crystal & case & theory & remark & result \\
\hline
clean Si(100)-p(2×2) surface with asymmetric dimers & surface Si atom (bonded to 3 Si, and to O of the adsorbate; 0.3 Å below the adsorbate-free surface's top heavy atom) beside the adsorbed product of the step MoO2Cl2 → MoO2Cl* + Cl*, adsorbate coverage of 0.85 per nm² & r2SCAN on r2SCAN+rVV10 geometries & the product may have lower forms & Bader charge of Si (ground state) 0.85 e \\
amorphous SiO2 with 2.1 OSiMe3 and 2.1 OH per nm² & surface Si atom (bonded to O and 2 C, and to O of the adsorbate; 1.3 Å below the adsorbate-free surface's top heavy atom) beside reacted acetic acid (turned into C3H7O2 (with CH3 from the slab, on Si)), adsorbate coverage of 0.69 per nm² & r2SCAN on r2SCAN+rVV10 geometries & one small patch, and a learned potential made the glass; the surface is metastable, as it has a lower form; other products may be lower & Bader charge of Si (ground state) 3.01 e; Bader charge of Si (with the core hole, counting its charge) 2.59 e \\